First-principles data

According to PBEsol, the TiTa$_2$Te$_4$(110) surface (C2/m) (10.4 Å thick film) has an electron work function of 4.5 eV.